Simulation summary

When a-Si₀.₅₃Zn₀.₁₈B₀.₁₆Al₀.₁₃O₁.₆₈ is calculated with r2SCAN+rVV10 (remark: a learned potential made the glass), the isochoric specific heat capacity from harmonic phonons at 500 K is 0.900 J/g·K and the isochoric specific heat capacity from harmonic phonons at 600 K is 0.956 J/g·K.